Simulation summary

PBEsol run on Lu₂BiAsO₈ (C2), +2.4% isotropic strain within the (001) plane (remark: doubtful) finished: long-wavelength refractive index (mean over directions) = 2.303
PBEsol run on CsYO₂ (R3̄m) finished: long-wavelength refractive index (mean over directions) = 2.040, birefringence (extraordinary less ordinary index) = -0.050
r²SCAN+D3(BJ) run on Be2Al2Si2P3N3 (P1) finished: long-wavelength refractive index (mean over directions) = 2.757
r2SCAN run on InGaAl2P4 (P-42m) finished: long-wavelength refractive index (mean over directions) = 2.893
r2SCAN run on cubic aluminium phosphide, +1.5% isotropic strain within the (111) plane finished: long-wavelength refractive index (mean over directions) = 2.713, birefringence (extraordinary less ordinary index) = -0.024; vs experiment: unstrained AlP (zincblende, F-43m): refractive index 3 (at 500 nm)
PBEsol run on MgAgVO4 (I-4) finished: long-wavelength refractive index (mean over directions) = 1.972, birefringence (extraordinary less ordinary index) = -0.315
r2SCAN run on AuInSSe (I2₁2₁2₁) (remark: doubtful) finished: long-wavelength refractive index (mean over directions) = 2.838